Calculated properties

Within rVV10, the point defect Rh_{Ta} (site 1 of 2) in 6R-tantalum diselenide (1 in 8) (remark: doubtful: the cells may differ in a second way, such as a distortion that only some of them made, so their differences needn't come from the stated change) is found to have an electronic density of states near the Fermi level (within about 0.4 eV) of 0.502 states/eV per atom.
The point defect As_{Se} (site 1 of 2) in Mo2VSe2Te4 [P3m1, No. 156] (1 in 8) was studied in PET-OMat-S (machine-learned potential) (remark: doubtful: it includes the strain energy of another functional's geometry), where its energy of substitution equals 1.1 eV.